Calculated properties

compound, symmetry, theory, G-modulus [GPa], tensile modulus [GPa], Poisson's ratio σ, ρ [g/cm3], K [GPa], elastic anisotropy index Aᵁ, experiment
Zn₂Mn₉O₁₃, "P-1, triclinic", r²SCAN+U, 40.1, 108, 0.35, 4.98, 95.3, 2.6, -
La₅Ru₃Ga₂, "I2₁3, cubic", r2SCAN, 23.2, 63.2, 0.36, 7.78, 75.2, 0.43, -
barium monouranate, "Pbcm, orthorhombic", r2SCAN, 40.9, 108, 0.32, 7.49, 98.9, 0.86, "density = 7.56 g/cm³ (orthorhombic, 298 K)"
SrAgGa₆, "P4/mmm, tetragonal", r2SCAN, 22.5, 60.3, 0.34, 6.29, 61.2, 0.44, -
Ba₃Au₄Zn₂, "C2/m, monoclinic", r2SCAN, 13.9, 37.9, 0.36, 8.75, 42.9, 0.30, -
La₂Rh₂Sn, "C2/c, monoclinic", r2SCAN, 22.8, 63.2, 0.39, 8.51, 91.6, 0.49, -
Ti₂Fe₄Ga₃, "P-3m1, trigonal", r2SCAN, 57.7, 150, 0.30, 7.43, 124, 3.0, -
Ca₆Sb₂AsP, "P2₁/c, monoclinic", r²SCAN+rVV10, 21.3, 54.5, 0.28, 3.16, 41.0, 0.16, -